Calculated properties

Compound & Space group & System & Functional & Remark & Result \\
\hline
diamond cubic Si & Fd-3m & C on Si's site next to Pt on Si's site, in its lowest form at each charge & DD-r2SCAN & - & lowest diagonal component of the elastic dipole tensor in its principal axes, for charge state -1 and a Fermi level at the valence band edge (positive if it swells the crystal) -25.3 eV; middle principal elastic dipole moment at charge -1, Fermi level at VBM (sign convention: positive expands the crystal) -18.2 eV; elastic dipole tensor, max. principal value (q = -1, E_F at VBM, > 0 for expansion) -7.3 eV \\
pristine (111) facet of Ag & - & ordered monolayer of the carboxylic acid C12H25NO2 (R-COOH → RCOO* + ½ H2, R = 11-aminoundecyl) & optB88-vdW on rev-vdW-DF2 geometries & this kind of calculation missed its lab check & packing density with the lowest energy per molecule among 3.97, 4.63 and 5.56 5.56 molecules/nm² \\
CHOH adsorbed on a (101̄5) ruthenium surface already carrying 1.8 ethylcyclopentadienyl ligands per square nanometer & - & slab cell with a surface area of 1.69 nm² & rev-vdW-DF2 & this method missed its lab check on clean surfaces & formation energy relative to CH₄(g), H₂O(g) and H₂(g) 0.80 eV \\
gas-phase dissociative ionization e⁻ + ZrH(iPr)3 → ZrH(iPr)2 + iPr⁺ + 2 e⁻ & - & - & PBE0-D3(BJ)//ωB97X-D3(BJ) & not checked against measurements & thermodynamic threshold energy at 0 K 10.03 eV \\
HZO & #7 & Sc(Hf)-Ta(Hf) pair, polar orthorhombic phase, Hf and Zr in alternate (001) planes, charge +1, spin 1/2, about C1 symmetry, nucleus: O with 1 Hf at 2.02 Å, 1 Zr at 2.13 Å and 1 Sc at 2.15 Å, 2.68 Å from the atom with the most spin & r2SCAN on HSE06 geometries & - & ¹⁷O quadrupole coupling constant -0.69 MHz; net unpaired spin inside the atomic Voronoi polyhedron 0.079 electrons \\
gallium nitride & - & Ru(Ga) defect, charge -1, spin 2, about Cs symmetry, nucleus: N with 3 Ga at 1.89 to 1.91 Å and 1 Ru at 2.16 Å, 2.16 Å from the atom with the most spin & r2SCAN on HSE06 geometries & the ground state is unsure; in a test radical the isotropic part was over 25% off the all-electron value & ¹⁴N isotropic hyperfine coupling constant 6.95 MHz; ¹⁴N anisotropic hyperfine constant b (A∥ = a + 2b) 0.93 MHz \\
C & Fd-3m & Cu on C's site, neutral, 3 unpaired electrons & HSE06 (partly with r2SCAN force constants) + T-matrix & not checked against measurements; leaves out scattering by the defect's spin or reorientation; from a small supercell, whose images affect the defect strongly & lowest phonon scattering resonance frequency (sharp or broad) from phase-shift analysis 7.1 THz \\
aqueous-phase silicon–nitrogen bond scission by two HF in silicon nitride modeled as the Si(NHSiH₃)(NH₂)₂-NHSiH₃ cluster & - & 3 extra explicit H2O, [preassociated etchant] = 1 M, associative mechanism & ωB97M-V/SMD//B3LYP-D4 & this method missed its lab check & relative Gibbs energy of the post-reaction complex (25 °C, separated reactants as zero) -127.9 kJ mol⁻¹ \\
gas-phase reaction CH2CCHCHCHCCH → CHCCHCCHCCH + H2 & - & - & transition-state theory on CCSD(T)//PBE0-D3(BJ) with Lindemann falloff & the same calculation in ωB97M-V missed its lab check on main-group rates & log10 k(T, p) in s⁻¹ for T = 300 °C, p = 100 Pa, bath gas N₂ -19.5 \\
[VO(C₅H₇O₂)(H₂O)₃]+ (solvent: water) & - & distorted octahedral, doublet, ligand bound by 2 carbonyl O; ligand, in any protonation state: acetylacetonate & B3LYP-D4/C-PCM with no outer waters & - & d(O–H) of the most positively charged hydrogen 0.972 angstrom; zero-point energy 498.5 kJ mol⁻¹; V coordination number 6 \\
rhombohedral Bi2Se3 & R-3m & interstitial Ar, in the growth that favours it most, with chemical potentials relative to the elements of 0 eV for Ar & r2SCAN+rVV10 with HSE06 band edges & a lower state may be missing; the guest may have taken a host atom's site; not converged with the cell's size; not checked against measurements & formation energy in the +2 charge state with the Fermi level at the valence band maximum 2.01 eV \\
aqueous cleavage of the Si-As bond of SiH2(OH)-AsH2 (a cluster model of arsenic-doped silicon) by HF2⁻ with NH4⁺ & - & 3 extra explicit H2O, [preassociated etchant] = 1 M, associative mechanism & ωB97M-V/SMD//B3LYP-D4 & this method missed its lab check & E_elec(RC) rel. to isolated reactants -30.3 kJ mol⁻¹; E_elec rel. to isolated reactants (TS1, Si-F formation/H transfer) -3.2 kJ mol⁻¹; ΔE_elec of the intermediate (adduct) vs. separated reactants -23.5 kJ mol⁻¹; electronic energy ΔE_el of the second TS (H transfer with rupture of the Si–As bond) referenced to the infinitely separated reactants -3.1 kJ mol⁻¹; ΔE_elec of the product complex vs. separated reactants -134.1 kJ mol⁻¹ \\
otherwise clean AlN(101̄0) & - & reaction OH* → O* + H* (decomposition of an adsorbed fragment; the group's H moves to a surface N atom that is three or more bonds from its site, and its O atom bonds to a surface Al atom that is two bonds from its site) at two bonded surface atoms (Al-OH and N-H), A_cell = 1.23 nm² & transition-state theory on rev-vdW-DF2//r2SCAN+rVV10 & r2SCAN+rVV10 missed its lab check on barriers & log10 of the first-order rate constant for barrier crossing in 1/s at 1100 °C 8.3; log10 of the first-order rate constant for barrier crossing in 1/s at 1350 °C 8.9; log10 of the first-order rate constant for barrier crossing in 1/s at 1600 °C 9.4 \\
Si(OH)F₂–OSiH₃ + H2O (aqueous Si–O cleavage, SiO₂ cluster model) & - & 1 extra explicit H2O, pure water with no added etchant, stepwise via adduct & PBE0-D3(BJ)/SMD//B3LYP-D4 & this method missed its lab check & Gibbs free energy of the reactant complex relative to the separated reactants at 25 °C 6.0 kJ mol⁻¹; free energy of the Si–O bond-forming transition state TS1 relative to the isolated reactants at 25 °C 30.3 kJ mol⁻¹; free energy of intermediate 1 (adduct) at 25 °C with respect to the separated reactants 28.7 kJ mol⁻¹; ΔG(separated reactants → TS2) at 25 °C (H transfer) 66.8 kJ mol⁻¹; ΔG of the second intermediate vs. separated reactants (adduct, 25 °C) 56.7 kJ mol⁻¹; relative free energy ΔG of the adduct INT3 at 25 °C with the separated reactants as reference 43.7 kJ mol⁻¹ \\
FeAl & Pm-3m & in tension along [111], other stresses relaxed & RPBE & past the first instability in r2SCAN & tensile stress (true) at 32.5% extension 25.3 GPa \\
reaction Rh(cod)(Cp)* + O* → Rh(cyclo[CCHCHCHCH])(cod)* + OH* on Rh(211) precovered with 7.9 O per nm² & - & 1.78 nm² cell, cod: 1,5-cyclooctadiene & harmonic transition-state theory on RPBE//rev-vdW-DF2 & the surface itself rearranges; the layer rearranges into a higher form than its reference, and a lower one may exist; an adsorbate's ring lies on the surface, and has nearly left its metal; may be too fast, as any rise to the separated fragments isn't counted & log10 of the forward rate constant in s⁻¹ at 200 °C, per site at unit coverages 9.1; log10 of the forward rate constant in s⁻¹ at 300 °C, per site at unit coverages 9.8; log10 of the forward rate constant in s⁻¹ at 400 °C, per site at unit coverages 10.3 \\